DFT results

HSE06 ΔSCF on r²SCAN+rVV10 geometries predicts that a Sn atom (bonded to 4 F, and to 2 O of the surface) of intact adsorbed SnF4 on silanol-terminated SiO2 (α-cristobalite, (101) face) with 4.9 single ≡Si–OH sites per nm² (coverage 0.61 per nm²) (remark: its lab check passed, but had no case like this; its calibration, in a metal, may not carry over) has a Sn 3d5/2 binding energy (referenced to the vacuum level of the adsorbate-free surface, calibrated to one measured line) of 494.14 eV.
HSE06 ΔSCF on r²SCAN+rVV10 geometries gives a Sn atom (in C4H12N2Sn; bonded to 2 N, and to 2 Cl of the surface) of reacted Sn(NMe2)4 (split into C4H12Cl2N2Sn (with Cl2 from the slab, with no bond to the surface) and 2 × C2H6N (on Si)) on chlorine-passivated Si(100)-2×1 surface with a single Cl on every dimer atom (coverage 0.85 per nm²) (remark: its lab check passed, but had no case like this; its calibration, in a metal, may not carry over; other products may be lower; less sure, as electrons probably drifted into a level that the hole pulls down) a Sn 3d5/2 binding energy (referenced to the vacuum level of the adsorbate-free surface, calibrated to one measured line) of 492.36 eV.
r²SCAN ΔSCF on r²SCAN+rVV10 geometries predicts that a Sn atom (bonded to 4 N, and to 2 Ir of the surface) of intact adsorbed Sn(NMe2)4 on bare Ir(111) surface (coverage 0.98 per nm²) (remark: its lab check passed, but had no case like this; partly dissociated, with a bond stretched by over 18%; its calibration, in a metal, may not carry over; at best metastable, as a reacted form is lower) has a Sn 3d5/2 binding energy (referenced to the Fermi level, calibrated to one measured line) of 485.06 eV.
RPBE ΔSCF on r²SCAN+rVV10 geometries predicts that a Sn atom (bonded to 4 N, and to 2 Ru of the surface) of intact adsorbed Sn(NMe2)4 on bare Ru(0001) (coverage 0.99 per nm²) (remark: its lab check passed, but had no case like this; partly dissociated, with a bond stretched by over 18%; its calibration, in a metal, may not carry over; at best metastable, as a reacted form is lower) has a Sn 3d5/2 binding energy (referenced to the Fermi level, calibrated to one measured line) of 485.12 eV.
PBEsol ΔSCF on r²SCAN+rVV10 geometries gives a surface Sn atom (bonded to 5 O, and to Cl of the adsorbate; 1.3 Å below the adsorbate-free surface's top heavy atom) beside the adsorbed product of the step HfCl4 → HfCl3* + Cl* on clean rutile SnO2(110) (coverage 0.78 per nm²) (remark: its lab check passed, but had no case like this; its calibration, in a metal, may not carry over; the product may have lower forms) a Sn 3d5/2 binding energy (referenced to the vacuum level of the adsorbate-free surface, calibrated to one measured line) of 492.81 eV.